DFT results

cuprous phosphate (101) (space group I4̄2m), terminated by O over Cu and, on the other side, terminated by Cu over O
functional: r2SCAN
isotropic part of the mean tensile surface stress: -1.5 N/m

N₄TiW₃ (310) (space group Pm3̄m), terminated by a half layer of W₂N₂ over TiWN₂
functional: r2SCAN
isotropic part of the mean tensile surface stress: 6.1 N/m

AsCu₃O₄ (331) (space group P4̄3m), terminated by 2 O over CuAs (out of Cu₃As) and O and, on the other side, terminated by 2 Cu (out of Cu₃As) over O and O
functional: r2SCAN
isotropic part of the mean tensile surface stress: 1.7 N/m

F₂NiTe (100) (space group P2/c), terminated by F over Ni and, on the other side, terminated by Te over F
functional: r2SCAN+rVV10
isotropic part of the mean tensile surface stress: 0.1 N/m

La₃Ni₄O₂P₄ (001) (space group I4/mmm), terminated by La over 2 O and, on the other side, terminated by P over 2 Ni
functional: r2SCAN
isotropic part of the mean tensile surface stress: -0.2 N/m

Gd₂NiO₄ (101) (space group I4/mmm), terminated by NiO over O and, on the other side, terminated by O over Gd
functional: r2SCAN+U
isotropic part of the mean tensile surface stress: 0.2 N/m

SbSe₃Te (001) (space group P2₁/m), terminated by a half layer of Te over Se
functional: r2SCAN+rVV10
isotropic part of the mean tensile surface stress: 0.2 N/m

rhombohedral boron subnitride B₁₃N₂ (213̄1), terminated by 2 B over B and, on the other side, terminated by 2 B over 2 B and B
functional: r2SCAN
isotropic part of the mean tensile surface stress: 2.5 N/m

F₆Ge₂Sr (110) (space group C2/m), terminated by F over Sr and, on the other side, terminated by F over Ge
functional: r2SCAN+rVV10
isotropic part of the mean tensile surface stress: 0.6 N/m

CuN₆O₁₂PbTl₂ (111) (space group Fmmm), terminated by 3 O over 2 N and, on the other side, terminated by Cu over 3 O
functional: r2SCAN
isotropic part of the mean tensile surface stress: 0.0 N/m

C₁₀H₁₂CdN₄O₄ (011̄) (space group P1̄), terminated by H over H (out of CONH), C, H, CO (out of C₃O), O (out of CONH), H, Cd and N and, on the other side, terminated by H over N, H, H, CNH (out of CONH), C, H, 2 C (out of C₃O), 2 H, C₃O, CON (out of CONH), H and N
functional: r2SCAN+rVV10
isotropic part of the mean tensile surface stress: 0.1 N/m